Calculated properties

Q: What does PET-OMat-S (machine-learned potential) give for a two-dimensional crystal of Pt3TeSSe4 (uniaxially strained by -0.8% along a shortest lattice vector)?
A: The strain energy per atom is 0.519 meV/atom and the σ2D (uniaxial, tensile positive) is -0.482 N/m.

Q: What does PET-OMat-S (machine-learned potential) give for Pt2GeSi (Pmn21) (+1% biaxial strain in the (010) plane, other dimensions held)?
A: The strain energy per atom is 3.414 meV/atom and the mean in-plane stress (negative in compression) is 3.266 GPa.

Task: estimate the DFT (PBEsol) result for Li6AsO5Cl (F-43m) (+2.25% (001) biaxial strain).
Answer: strain energy per atom 2.947 meV/atom and mean in-plane stress (negative in compression) 2.075 GPa

Q: What does DFT (PBEsol) give for ordered Sn0.5Si0.5O2 (P21) (+1% (010) biaxial strain)?
A: The strain energy per atom is 0.135 meV/atom and the mean in-plane stress (negative in compression) is 0.494 GPa.

Q: What does rigid-ion Morse (force field) give for Sr3Ti2SnO9 (P4/mmm) (+2.4% [100] uniaxial strain, lateral dimensions fixed)?
A: The strain energy per atom is 5.494 meV/atom and the uniaxial stress σ (positive in tension) is 5.607 GPa.

Task: estimate the PET-MAD-S 1.6 (machine-learned potential) result for Re2N3F3 (C2) (uniaxial strain ε = -0.75% along [001]).
Answer: strain energy per atom 0.260 meV/atom and uniaxial stress σ (positive in tension) -0.888 GPa

Task: estimate the WC result for In3GaAs2Sb2 (Cm) (+2.4% (010) biaxial strain).
Answer: strain energy per atom 9.748 meV/atom and mean in-plane stress (negative in compression) 2.336 GPa

Q: What does r2SCAN meta-GGA give for cubic Ag2O (Pn-3m) (under +3.6% shear between [001] and [110])?
A: The strain energy per atom is -0.073 meV/atom and the shear stress σs is -0.031 GPa.

Q: What does GFN1-xTB (tight binding) give for ordered Ga0.75Al0.25N (P-43m) (-0.8% (001) biaxial strain)?
A: The strain energy per atom is 0.757 meV/atom and the mean in-plane stress (negative in compression) is -1.203 GPa.

Q: What does DFT (PBE) give for 3C-SiC (-2% (111) biaxial strain)?
A: The strain energy per atom is 16.12 meV/atom and the mean in-plane stress (negative in compression) is -12.52 GPa.

Task: estimate the PBE+D3+SOC result for InGaPSb (Pmm2) (+2.4% (100) biaxial strain).
Answer: strain energy per atom 11.35 meV/atom and mean in-plane stress (negative in compression) 2.631 GPa

Task: estimate the PET-MAD-S 1.6+D3(BJ) (machine-learned potential) result for Ga2SeS (P-6m2) (-0.8% uniaxial strain along [11-20]).
Answer: strain energy per atom 0.499 meV/atom and uniaxial stress σ (positive in tension) -0.856 GPa

Q: What does PET-OMat-S (machine-learned potential) give for MoCr3O8 (P2/m) (-2.4% [001] uniaxial strain, lateral dimensions fixed)?
A: The strain energy per atom is 4.571 meV/atom and the uniaxial stress σ (positive in tension) is -5.852 GPa.

Task: estimate the rigid-ion Morse (force field) result for ordered Ge0.25Si0.75O2 (P321) (-1% (0001) biaxial strain).
Answer: strain energy per atom 1.258 meV/atom and mean in-plane stress (negative in compression) -1.261 GPa

Task: estimate the PET-OMat-S (machine-learned potential) result for WNbAl10 (P312) (uniaxial strain ε = -3% along [0001]).
Answer: strain energy per atom 9.584 meV/atom and uniaxial stress σ (positive in tension) -6.360 GPa

Task: estimate the PET-OMat-S (machine-learned potential) result for TaNbCN (Pmm2) (+3% uniaxial strain along [010]).
Answer: strain energy per atom 14.15 meV/atom and uniaxial stress σ (positive in tension) 13.77 GPa

Task: estimate the DFT (PBEsol) result for IrCoSi2 (P21) (uniaxial strain ε = +2% along [100]).
Answer: strain energy per atom 2.820 meV/atom and uniaxial stress σ (positive in tension) 3.703 GPa

Task: estimate the GFN1-xTB (tight binding) result for Ti2C (Fd-3m) (-1.6% (110) biaxial strain).
Answer: strain energy per atom 5.893 meV/atom and mean in-plane stress (negative in compression) -5.189 GPa

Q: What does DFT (PBEsol) give for Pd2Au3Cu2Si3 (P2/m) (uniaxial strain ε = +0.8% along [010])?
A: The strain energy per atom is 0.228 meV/atom and the uniaxial stress σ (positive in tension) is 0.561 GPa.

Task: estimate the r2SCAN meta-GGA result for In4O4SeS (P-6m2) (+1% biaxial strain in the (0001) plane).
Answer: strain energy per atom 1.935 meV/atom and mean in-plane stress (negative in compression) 2.067 GPa

Task: estimate the r2SCAN meta-GGA result for BaCaTi2O6 (Fm-3m) (+0.75% biaxial strain in the (111) plane).
Answer: strain energy per atom 1.648 meV/atom and mean in-plane stress (negative in compression) 2.869 GPa

Q: What does PET-OMAD-S (machine-learned potential) give for cubic BaZrO3 (Pm-3m) (-0.8% uniaxial strain along [111])?
A: The strain energy per atom is 0.602 meV/atom and the uniaxial stress σ (positive in tension) is -1.651 GPa.

Q: What does MEAM (force field) give for Pd3Ni5 (Pm) (-2.4% (001) biaxial strain)?
A: The strain energy per atom is 19.37 meV/atom and the mean in-plane stress (negative in compression) is -10.88 GPa.

Task: estimate the SevenNet-l3i5 (machine-learned potential) result for Ge2Si (P3m1) (+3% (0001) biaxial strain).
Answer: strain energy per atom 16.64 meV/atom and mean in-plane stress (negative in compression) 3.755 GPa

Task: estimate the PET-OMat-S+D3(BJ) (machine-learned potential) result for Mg3As2 (Pn-3m) (+0.8% (001) biaxial strain).
Answer: strain energy per atom 0.983 meV/atom and mean in-plane stress (negative in compression) 0.850 GPa

Q: What does PET-OMAD-S (machine-learned potential) give for In2Ga5AlN8 (P3m1) (-0.8% (0001) biaxial strain)?
A: The strain energy per atom is 1.696 meV/atom and the mean in-plane stress (negative in compression) is -2.814 GPa.

Q: What does DFT-LDA give for ordered Ta0.5Nb0.5Ru3 (P4/mmm) (+1.6% equibiaxial strain in (001), other strain components zero) (remark: doubtful)?
A: The strain energy per atom is 13.32 meV/atom.

Q: What does PET-OMat-S (machine-learned potential) give for Be12Co (I4/mmm) (-0.5% biaxial strain in the (001) plane)?
A: The strain energy per atom is 0.424 meV/atom and the mean in-plane stress (negative in compression) is -1.704 GPa.

Task: estimate the AM05 result for alpha-quartz SiO2 (P3221) (-1% uniaxial strain along [0001]).
Answer: strain energy per atom 0.404 meV/atom and uniaxial stress σ (positive in tension) -1.104 GPa

Q: What does PBE+D3(BJ) give for ordered Hf0.2Ti0.8Se2 (P-3m1) (+0.8% (0001) biaxial strain)?
A: The strain energy per atom is 0.844 meV/atom and the mean in-plane stress (negative in compression) is 1.071 GPa.

Task: estimate the Tersoff (force field) result for 4H diamond (C) (P63/mmc) (-0.8% uniaxial strain along [0001]).
Answer: strain energy per atom 1.491 meV/atom and uniaxial stress σ (positive in tension) -10.63 GPa

Task: estimate the PET-OMat-S (machine-learned potential) result for GaAlNP (P3m1) (uniaxial strain ε = +2.4% along [11-20]).
Answer: strain energy per atom 3.485 meV/atom and uniaxial stress σ (positive in tension) 2.760 GPa